First-principles data

With PBEsol (partly with r2SCAN force constants) + T-matrix and Boltzmann transport, we obtain for a Mg substitutional on C in 3C-SiC (F-43m) (charge +4, Mg relaxed off the site, like an interstitial beside a vacancy, no free-carrier scattering) (remark: the same calculation in r2SCAN missed its lab check on dopants that give free carriers; the defect's scattering is probably a little low; may not be converged in the phonon mesh; from a small supercell, whose images affect the defect strongly) a defect density required to reduce the lattice thermal conductivity by 10% at room temperature of 1.6e+18 per cm³ and a defect density required to reduce the lattice thermal conductivity by 50% at room temperature of 3.5e+19 per cm³.
With r2SCAN meta-GGA, we obtain for an O atom (bonded to 1 In and 3 Zn; 3.66 Å from the defect) at interstitial H (charge +1; as a hydroxyl; nearest metals Zn at 2.4 Å, In at 2.5 Å, Zn at 2.6 Å, In at 2.6 Å and In at 2.7 Å) in amorphous In-Zn oxide (In:Zn = 1:1) (remark: not checked against measurements; a learned potential made the glass; without the cell's charged background, about 0.2 eV higher per unit of positive charge; with the core hole its sign may differ) an initial-state oxygen 1s core-electron binding energy minus its mean value in the film without defects of 0.06 eV and an O 1s binding energy shift without final-state effects, relative to the same atom in the absence of the defect of 0.02 eV.